{"formula": "NH3* + F* ⟶ NH2* + HF* on the mixed Ni-Si termination of NiSi(010) with axes b < a < c", "xc": "RPBE//rev-vdW-DF2", "remark": "not checked against measurements", "energy of reaction with all species adsorbed separately [eV]": 1.42}
{"formula": "sinoite (disilicon dinitride oxide)", "case": "B_{i} diffusion, path: the lowest for long-range travel along one line, charge +3", "xc": "hybrid DFT (HSE06)", "remark": "not checked against measurements", "migration barrier Em [eV]": 1.67}
{"formula": "gas-phase reaction between GeH4 and CF3 yielding GeH3 and CHF3 by abstraction", "xc": "ωB97X-D3(BJ)", "distance between the newly bonded C and H atoms in the second product [Å]": 1.10, "Mayer bond index for the C-H bond formed in the second product": 0.99, "C Hirshfeld charge (product 2) [e]": 0.21}
{"formula": "polar orthorhombic (Pca21) HfO2 with La on 3.12% of the cation sites and H on 1.56% of the anion sites", "case": "stress-free, one quasi-random Hf31LaO63H cell, uniform polarization reversal with oxygen crossing the cation planes, through Pbcm", "xc": "r²SCAN+rVV10", "V‡ per cation site [Å3]": 32.65, "computed energy gap (at the transition state) [eV]": 4.70}
{"formula": "Au(111) (clean surface)", "case": "ordered monolayer of the sulfonic acid C8H18O3S (R-SO3H → RSO3* + ½ H2, R = octyl), 3.43 molecules per nm², 1 per cell", "xc": "optB88-vdW on rev-vdW-DF2 geometries", "remark": "this kind of calculation missed its lab check; such changes were mostly too negative; noisy by about 0.05 eV; without the herringbone reconstruction", "change in work function after coating (Δφ) [eV]": 0.69}
{"formula": "the aqueous oxidation of the Si-C bond of SiF3-CH2SiH3 (a cluster model of SiC or SiCO) by H2O2 with F⁻", "case": "3 further explicit waters, etchant at 1 mol/L, its parts already together, multistep oxidation", "xc": "PBE0-D3(BJ)/SMD//B3LYP-D4", "remark": "this method missed its lab check; no saddle was found, so a constrained structure stands in for it; in ωB97M-V/SMD it lies below a neighboring minimum, so is no barrier from that side", "relative Gibbs energy of TS1 (Si-F formation, 25 °C, separated reactants taken as zero) [kJ mol⁻¹]": 22.1}
{"formula": "a-In-Ga-O (cation ratio In:Ga = 1:2)", "case": "In atom (bonded to 6 O; 4.00 Å from the defect) at an O vacancy holding one H (charge -1; as H on metal; the missing O was bonded to 1 In and 2 Ga; nearest metals Ga at 1.8 Å, In at 2.1 Å, Ga at 2.4 Å, In at 3.0 Å and Ga at 3.6 Å)", "xc": "HSE06 on r²SCAN geometries", "remark": "such values missed their lab check, which had only other elements; a learned potential made the glass; it may ionize in a larger cell; metals trap two of the electrons, and in HSE06 such forms are almost never as stable as charge +1", "C_Q (e²qQ/h) of ¹¹⁵In [MHz]": -211}
{"formula": "low-density amorphous SiO2", "case": "reaction Si-O + NH3 → Si-NH2 + H-O of one molecule with one Si-O bond, at one 1.61 Å bond picked as typical, with the attacked Si bonded to 4 O, and the leaving O to 2 Si at an angle of 146° to the bond", "xc": "transition-state theory on r²SCAN+rVV10", "remark": "not checked against measurements; the glass is a bond-switching model; may be several orders of magnitude too high; rough, as the saddle's unstable mode wasn't resolved; no tunnelling or back reaction", "log₁₀ of the pseudo-first-order rate constant per bond in s⁻¹, in equilibrium with gas at 1 bar and 25 °C": -24.8}
{"formula": "clean Ge(100)-p(2×2) surface with asymmetric dimers", "case": "surface Ge atom (bonded to 3 Ge, and to Ta of the adsorbate; 0.2 Å below the adsorbate-free surface's top heavy atom) beside reacted Ta(NMe2)5 (split into C8H24N4Ta (on Ge) and C2H6N (on Ge)), coverage 0.78 per nm²", "xc": "r²SCAN on r²SCAN+rVV10 geometries", "remark": "other products may be lower", "ground-state QTAIM charge of Ge [e]": -0.16, "Bader atomic charge q(Ge) in the core-hole final state, hole charge counted [e]": -0.45}
{"formula": "CO3²⁻ binding to [Ce(H2O)8]³⁺ in water to give [Ce(CO3)(H2O)7]⁺ with release of H2O", "case": "ligand, in any protonation state: carbonate", "xc": "r²SCAN-D4/SMD//B3LYP-D4 with 12 explicit outer waters", "remark": "the same calculation in ωB97M-V/SMD missed its lab check; the method's mean absolute error on like measurements is 2.9 log units; Ce's f orbital was held fixed, which can move it by several kJ/mol", "common logarithm of the equilibrium binding constant at 25 °C": 10.8}
{"formula": "In_5 cluster on the bare TiSi2(001) surface of the C54 phase", "case": "unreacted with the surface", "xc": "RPBE", "remark": "the same calculation in r2SCAN+rVV10 missed its lab check; the thin slab distorts; the surface is metastable, as it has a lower form", "E(heaped or upright) − E(flat-lying) [eV]": 0.27}
{"formula": "wurtzite BeO", "sg": "P63mc", "case": "vacancy of Be, net spin 3 μB at charge +1 and 2 μB at charge 0", "xc": "DD-r²SCAN", "remark": "such values missed their lab check", "Franck–Condon energy EFC in final charge state +1, from the ground-state geometry of initial charge state 0 [eV]": 1.29, "HR factor, q = +1, starting at the q = 0 geometry": 13, "effective vibrational energy ħΩ of the charge +1 state along the +1/0 configuration coordinate [meV]": 88, "Franck–Condon energy EFC in final charge state 0, from the ground-state geometry of initial charge state +1 [eV]": 1.36, "HR factor, q = 0, starting at the q = +1 geometry": 13, "effective vibrational energy ħΩ of the charge 0 state along the +1/0 configuration coordinate [meV]": 99}
{"formula": "argutite (germanium oxide)", "case": "Os_{Ge} center, charge 0, spin 1, about D2h symmetry, nucleus: O with 2 Ge at 1.88 Å and 1 Os at 1.95 Å, 1.95 Å from the atom with the most spin, mean of 2 alike", "xc": "r²SCAN on HSE06 geometries", "¹⁷O quadrupolar coupling constant CQ [MHz]": 7.06, "atomic spin population (Voronoi partitioning) [electrons]": 0.102}
{"formula": "amorphous In-Zn oxide (In:Zn = 5:1)", "case": "O atom (bonded to 4 In at 2.14 to 2.29 Å), defect-free, quenched sample 7", "xc": "HSE06 on r²SCAN geometries", "remark": "such values missed their lab check; a learned potential made the glass", "oxygen-17 quadrupolar coupling C_Q [MHz]": -1.11}
{"formula": "substitutional W on the Al site of the Σ9(221)[1-10] symmetric tilt grain boundary in CsCl-type NiAl", "case": "1.35 solute atoms per nm²", "xc": "DFT (r2SCAN)", "remark": "a lower structure may exist", "smallest distance between an tungsten atom and any nickel atom [Å]": 2.46, "smallest distance between an tungsten atom and any aluminum atom [Å]": 2.67, "Bader charge qB of the W impurity [e]": 0.03, "solute-induced expansion normal to the boundary (relative to the clean boundary) [Å]": -0.01}
{"formula": "LaLuO3 in its perovskite form", "case": "(111) film at 0% biaxial strain, space group Pnma, pseudocubic axes a ≤ b ≤ c", "xc": "r²SCAN+rVV10", "remark": "this method missed its lab check; r2SCAN+rVV10 missed a lab check of how strain shifts anatase's soft mode", "frequency of the a-polarised soft phonon [cm-1]": 128, "frequency of the soft mode polarized along b [cm-1]": 128, "soft phonon frequency for polarization along c [cm-1]": 90, "soft-mode share of the a-axis lattice permittivity": 0.21, "soft-mode fraction of the ionic dielectric constant along b": 0.21, "fraction of the c-axis ionic permittivity due to the soft mode": 0.43}
{"formula": "gaseous ZnCl(NC4H8)", "case": "name: chloro(pyrrolidino)zinc", "xc": "G0W0@ωB97X-D3(BJ)//ωB97X-D3(BJ)", "remark": "not checked against measurements", "negative of the energy of occupied level 2 relative to vacuum, counted from the highest, degenerate levels grouped [eV]": 11.5, "negative of the energy of occupied level 3 relative to vacuum, counted from the highest, degenerate levels grouped [eV]": 11.5, "negative of the energy of occupied level 4 relative to vacuum, counted from the highest, degenerate levels grouped [eV]": 11.8, "negative of the energy of occupied level 5 relative to vacuum, counted from the highest, degenerate levels grouped [eV]": 12.3, "negative of the energy of occupied level 6 relative to vacuum, counted from the highest, degenerate levels grouped [eV]": 13.0, "negative of the energy of occupied level 7 relative to vacuum, counted from the highest, degenerate levels grouped [eV]": 13.2}
{"formula": "thermal atomic layer deposition of ZrSi2 on Si-terminated ZrSi2(021) (cell setting c < a < b) using ZrI4 followed by SiH3N(CH3)2", "case": "doses: 10 Pa for 2 s then 100 Pa for 10 s, with 5 s purges", "xc": "a mean-field microkinetic model on optB88-vdW//rev-vdW-DF2 (worse than guessing on published processes)", "remark": "this model missed its lab check; some by-products' volatility is assumed; saturation is unsure, as dense layers rebuild the surface; no growth of ZrSi2, with solid C favoured; that may be false, as this functional puts deposition too far uphill", "net growth per cycle (GPC) of Si at 200 °C [atoms/nm²]": 0.00, "net growth per cycle (GPC) of Zr at 200 °C [atoms/nm²]": 0.00, "net growth per cycle (GPC) of Si at 300 °C [atoms/nm²]": 0.0061, "net growth per cycle (GPC) of Zr at 300 °C [atoms/nm²]": 0.00, "net growth per cycle (GPC) of Si at 400 °C [atoms/nm²]": 0.27, "net growth per cycle (GPC) of Zr at 400 °C [atoms/nm²]": 0.14}
{"formula": "HfZrO4", "sg": "Pc", "case": "La on Hf's site next to interstitial H, polar orthorhombic phase, Hf and Zr in alternate (001) planes, charge -1, spin 1/2, about C1 symmetry, nucleus: O with 2 Zr at 2.11 to 2.30 Å and 2 Hf at 2.13 to 2.20 Å, 2.3 Å from the atom with the most spin", "xc": "r²SCAN on HSE06 geometries", "remark": "this charge is never the stable one; in a test radical the isotropic part was over 25% off the all-electron value", "¹⁷O hyperfine coupling (Axx + Ayy + Azz)/3 [MHz]": -10.8, "axial component of the ¹⁷O hyperfine tensor, (A∥ − A_iso)/2 [MHz]": -3.31}
{"formula": "Zn4SeS3", "sg": "P-43m", "case": "interstitial Co, an ordered alloy", "xc": "hybrid DFT (HSE06)", "remark": "a lower state may be missing; less sure for a partly filled d or f shell; the host's gap may be too narrow; this method missed its lab check", "(2+/1+) defect level above the top of the valence band [eV]": 0.66, "(2+/1+) defect level below the bottom of the conduction band [eV]": 2.37}
{"formula": "Al(CH3O)I2 adsorbate on D0₂₃-type ZrAl3(110), Al termination", "xc": "RPBE//rev-vdW-DF2", "remark": "the same calculation in rev-vdW-DF2 missed its lab check", "E_ads (negative if bound) [eV]": -1.94, "formation energy (reference states: Al(s), CH4(g), H2O(g), HI(g), H2(g)) [eV]": -3.08}
{"formula": "H-containing S_Si complex near the interface of HfO2/SiO2 on Si0.75Ge0.25(001) coherently strained to Si", "case": "2.5 Å into the Si0.75Ge0.25 from interface 1, the upper (001) face of Si0.75Ge0.25 against SiO2", "xc": "hybrid DFT (HSE06)", "remark": "one site in one model; shallow levels aren't counted; includes a wider rearrangement of the stack", "thermodynamically stable charge state for EF at the Si0.75Ge0.25 valence band maximum [e]": 1, "stable charge state at the CBM of Si0.75Ge0.25 [e]": -1}
{"formula": "gaseous Co(vtms)(CO)(NO)", "case": "name: carbonyl(nitrosyl)(vinyltrimethylsilane)cobalt", "xc": "G0W0@ωB97X-D3(BJ)//ωB97X-D3(BJ)", "remark": "not checked against measurements; spin-contaminated", "negative of the energy of occupied level 25 relative to vacuum, counted from the highest, degenerate levels grouped [eV]": 16.0, "negative of the energy of occupied level 26 relative to vacuum, counted from the highest, degenerate levels grouped [eV]": 16.3, "negative of the energy of occupied level 27 relative to vacuum, counted from the highest, degenerate levels grouped [eV]": 16.3, "negative of the energy of occupied level 28 relative to vacuum, counted from the highest, degenerate levels grouped [eV]": 16.4, "negative of the energy of occupied level 29 relative to vacuum, counted from the highest, degenerate levels grouped [eV]": 16.4, "negative of the energy of occupied level 30 relative to vacuum, counted from the highest, degenerate levels grouped [eV]": 17.0}
{"formula": "Al(111) surface, no adsorbates or surface termination groups", "case": "reaction N2H4 → NH2* + NH2* (dissociative adsorption), 1.10 nm² cell", "xc": "r²SCAN+rVV10", "remark": "a structure isn't fully relaxed", "ZPE contribution to the surface reaction barrier Ea, referenced to the adsorbed reactant [eV]": -0.11, "ΔZPE of the transition state relative to the separated reactants [eV]": -0.04}
{"formula": "loss of one H atom from adsorbed HCOOH to the Mo(321) surface, leaving COOH* and H*, at a fluorine precoverage of 10.8 atoms per nm²", "case": "1.11 nm² cell", "xc": "harmonic transition-state theory on r²SCAN+rVV10//rev-vdW-DF2", "remark": "the same calculation in rev-vdW-DF2 missed its lab check on clean surfaces' barriers", "base-10 logarithm of the forward reaction rate constant in s⁻¹ at 200 °C": 7.0, "base-10 logarithm of the forward reaction rate constant in s⁻¹ at 300 °C": 7.9, "base-10 logarithm of the forward reaction rate constant in s⁻¹ at 400 °C": 8.5}
{"formula": "clean Cu2O(111) surface", "case": "surface O atom (bonded to 3 Cu, and to Hf of the adsorbate; 0.1 Å above the adsorbate-free surface's top heavy atom) beside intact adsorbed HfCp(NMe2)3, coverage 0.81 per nm²", "xc": "r²SCAN ΔSCF on r²SCAN+rVV10 geometries", "remark": "its lab check passed, but had no case like this; another termination may be more stable; the surface is metastable, as it has a lower form; partly dissociated, with a bond stretched by over 18%", "binding energy Eb of the oxygen 1s level with respect to the vacuum level of the surface without adsorbates (calibrated to one measured line) [eV]": 536.08, "ΔEB(O 1s) relative to the substrate line [eV]": 0.35, "initial-state contribution to the O 1s core-level shift relative to the substrate peak [eV]": 0.08, "final-state relaxation term in BE(O 1s) − BE(substrate O 1s) [eV]": 0.27}
{"formula": "amorphous In2O3", "case": "O atom (neighbours In at 2.12 Å (which has 5 O), In at 2.14 Å (6 O), In at 2.22 Å (5 O), In at 2.28 Å (6 O)), defect-free, quenched sample 7", "xc": "DFT (r2SCAN)", "remark": "not checked against measurements; a learned potential made the glass", "initial-state O 1s core-level binding energy shift relative to the O average in the defect-free film [eV]": 0.55}
{"formula": "InP (indium(III) phosphide)", "case": "(Se_{P}–Mg_{In}) defect complex, charge 0, atom: In with 3 P at 2.54 Å and 1 Se at 2.70 Å, 2.7 Å from the defect", "xc": "DFT (r2SCAN)", "In Bader charge q (ground state) [e]": 0.85, "change in In Bader charge relative to the perfect crystal [e]": 0.03}
{"formula": "gaseous Li(O2CH)", "case": "name: (formato)lithium", "xc": "binary-encounter-Bethe (BEB) theory on Hartree-Fock orbitals with an ωB97M-V threshold", "remark": "this method missed its lab check", "peak electron-impact total ionization cross section (TICS) [Å²]": 6.15}
{"formula": "bixbyite yttrium(III) oxide", "case": "(N_{O}–Hf_{Y}) defect complex, charge -1, spin 1/2, on the Y site with 6 O at a mean 2.28 Å, about C1 symmetry, nucleus: Hf with 1 N at 2.03 Å and 5 O at 2.09 to 2.35 Å, part of the defect, 3.58 Å from the atom with the most spin", "xc": "hybrid DFT (HSE06)", "remark": "hardly checked against measurements for such a metal; the isotropic part lacks core polarization", "¹⁷⁷Hf Fermi contact hyperfine interaction [MHz]": 10.5, "¹⁷⁷Hf dipolar HFC A_dip (A∥ = A_iso + 2A_dip) [MHz]": -0.10}
{"formula": "Zn-Ge co-doped h-BN-like GaN (12.5% Zn, 12.5% Ge of cation sites), constrained to be planar", "case": "stress-free, one quasi-random Ga36Zn6Ge6N48 cell", "xc": "r²SCAN+rVV10", "mean Bader charge on Ga atoms [e]": 1.70, "mean Bader charge on Ge atoms [e]": 2.11, "mean Bader charge on Zn atoms [e]": 1.15, "mean Bader charge on N atoms [e]": -1.68}
{"formula": "fluorinated (0001)-oriented alpha-phase Al2O3, fluorine areal density 10.2×10¹⁴ cm⁻²", "case": "reaction Al(acnac)* + F* + Hacnac(g) → Al(acnac)2* + HF(g) (acnac = 4-iminopent-2-en-2-olate) at a top Al atom (originally bonded to 3 F and 3 O), in a rebuilt form of the surface, 1.37 nm² cell", "xc": "rev-vdW-DF2//r²SCAN+rVV10", "remark": "not checked against measurements; the surface has many rebuilt forms, and lower ones may exist", "reaction energy of ligand uptake [eV]": -0.39}